Calculated properties

Ti substituting for Al in NbRu2Al (Fm-3m) (1 in 8) was studied in r²SCAN, where its density of states within about 0.4 eV of the Fermi level equals 0.222 states/eV per atom.